DFT results

formula	space group	case	method	electron affinity (EA) [eV]
Cu₂HfS₂Se(001) slab	C2/m, monoclinic	13.3 Å thick film	hybrid DFT (HSE06)	3.50
K₄ZnSb₂(112̄0) slab	R3̄m, rhombohedral	5.9 Å thick film	DFT-PBEsol	1.56
Cs2AgCl	Cmcm	(001) surface, 4.9 Å film	DFT (r2SCAN)	1.56
Rb₂AgPS₄(001) slab	P1̄, triclinic	10.1 Å thick film	mBEEF	1.47